Calculated properties

tetragonal Ga3InHg2Te8 in P-4 | r2SCAN+rVV10 | net magnetic moment: 0.00 μB per atom
Cs2HfW3O12 in R-3m | r²SCAN | net magnetic moment: 0.00 μB per atom
rhombohedral TcVF6 in R-3, transition: Curie | r2SCAN linear response, Monte Carlo | Curie temperature by linear response: 287 K
triclinic CrCuF6 in P-1 | HSE | formation energy: -2.31 eV per atom
KHg2In2 in I4/mmm | r²SCAN | net magnetic moment: 0.00 μB per atom
monoclinic Ti3Fe5O14 in Cm | r2SCAN+U | volume: 11.4 Å³ per atom
Ra2CrTaO6 in Fm-3m | HSE | calculated least direct gap: 4.18 eV | density: 9.61 g/cm³
tetragonal Ca2NF in I41/amd, compare: mixture | DFT-LDA | calculated band gap in LDA: 1.67 eV